First-principles data

isolated neutral O–La atom pair, μ < 0 if La is δ−, lowest-energy electronic solution found | scalar-relativistic r²SCAN | dipole moment with the atoms 1.2 Å apart: -2.56 D | dipole moment with the atoms 1.3 Å apart: -1.98 D | dipole moment with the atoms 1.4 Å apart: -1.18 D | dipole moment with the atoms 1.5 Å apart: -0.25 D
lanthanum-substituted ZrO2 in the polar oIII phase (Pca2_1, 12.5 cat.% dopant aggregated on neighboring cation sites, compensated by V_O on 3.12% of the O sublattice), variable-cell relaxation to zero stress, Zr28La4O62 supercell | HSE06 (remark: not checked against measurements; the polar phase is strongly distorted; the cell is held, and may deform if free) | orientationally averaged ε∞: 4.57
oxygen vacancy in amorphous indium–gallium–zinc oxide (In:Ga:Zn atomic ratio 1:1:4), independent structural model 1 with 156 atoms | r²SCAN + transition-state theory (remark: a learned potential made the glass; not checked against measurements) | log10 defect diffusivity (cm²/s), 100 °C, EF at conduction band minimum, trapping at q = 0: -22.3 | log10 defect diffusivity (cm²/s), 200 °C, EF at conduction band minimum, trapping at q = 0: -17.9 | log10 defect diffusivity (cm²/s), 300 °C, EF at conduction band minimum, trapping at q = 0: -15.1 | log10 defect diffusivity (cm²/s), 400 °C, EF at conduction band minimum, trapping at q = 0: -13.1
N(CH3)3 loss from AlH(N(CH3)3)* to give AlH* + N(CH3)3* on rhodium (111) | harmonic transition-state theory on RPBE//rev-vdW-DF2 | decadic logarithm of the forward rate coefficient in s⁻¹ at 200 °C: 2.4 | decadic logarithm of the forward rate coefficient in s⁻¹ at 300 °C: 4.3 | decadic logarithm of the forward rate coefficient in s⁻¹ at 400 °C: 5.7 | 300 °C reverse rate constant per site at unit coverages, log10(k/s⁻¹): 11.4
gas-phase reaction Al(CH3)Cl2 → AlCl + CH3Cl | r²SCAN+rVV10//PBE0-D3(BJ) (remark: the same calculation in ωB97M-V missed its lab check on main-group barriers) | ΔH‡_298 (single step): 414.1 kJ mol⁻¹
amorphous SiO2 surface with an OH density of 4.1 nm⁻², trimethylgallium adsorbed, cell footprint 1.45 nm² | ωB97M-V//r²SCAN+rVV10 (remark: not checked against measurements; one patch of a glass that a learned potential made; the slab has a lower form) | adsorption energy of the intact molecule, negative when bound: -0.80 eV
beta-gallium oxide, fluorine–vacancy defect pair (F_O–V_O), charge state +1, at the O site coordinated by 3 Ga at 1.84–1.94 Å | r2SCAN (remark: such values missed their lab check) | mean initial-state O 1s binding energy shift from the pristine crystal for 2 atoms at 3.7 Å from the defect centre, 2nd highest in value of 4 inequivalent sets there: 0.53 eV | initial-state O 1s core-level binding-energy shift relative to the perfect crystal (single atom 3.7 Å from the defect center, highest value among 4 inequivalent sites at that distance): 0.58 eV | initial-state O 1s BE shift vs. pristine bulk (one atom, 4.3 Å from defect center): 0.37 eV
gas-phase reaction between Al(CH3)2Cl and CH3 yielding Al(CH3)2 and CH3Cl by abstraction | transition-state theory with Eckart tunneling on CCSD(T)//ωB97X-D3(BJ) (remark: this method's rates of abstraction were about tenfold off measurements) | log₁₀ of the rate coefficient in cm³ molecule⁻¹ s⁻¹ at 100 °C in the high-pressure limit: -35.7 | log₁₀ of the rate coefficient in cm³ molecule⁻¹ s⁻¹ at 200 °C in the high-pressure limit: -30.8 | log₁₀ of the rate coefficient in cm³ molecule⁻¹ s⁻¹ at 300 °C in the high-pressure limit: -27.7 | log₁₀ of the rate coefficient in cm³ molecule⁻¹ s⁻¹ at 400 °C in the high-pressure limit: -25.4
Cu (copper) in Fm-3m, ledge along [1-10] on the (110)-oriented surface, no reconstruction, monolayer-high, from the (9 9 -1) vicinal surface with 16.1 Å wide terraces | PBEsol (remark: rough, as it depends on the slab's thickness; such dipoles came out smaller than the few measured ones) | step-induced dipole moment μ per edge repeat (μ > 0 lowers the work function): -0.038 D
(Ca, O)-codoped Al0.67Sc0.33N in the layered hexagonal structure (buckling fixed at zero, 4.17% cation and 4.17% anion substitution, respectively), fully relaxed, single Al30Sc16Ca2N46O2 SQS | LDA (remark: not checked against measurements) | energy relative to the wurtzite phase: 46.3 meV per formula unit
gas-phase ion-pair formation e⁻ + NHMe → CH2=NH⁺ + H⁻ + e⁻, parent molecule: methylaminyl radical | PBE0-D3(BJ)//ωB97X-D3(BJ) (remark: not checked against measurements) | thermodynamic threshold energy at 0 K: 10.57 eV
Ru substituted at the Ta position in non-crystalline Ru50Ta50, avg. over sites | r2SCAN (remark: this method missed its lab check; a learned potential made the glass; only 1 site gave a value; sites were chosen for an easy hop of the host's atom) | Ea(vacancy hop) − Ea(Ta self-hop), from barrier difference minus vacancy binding: 0.28 eV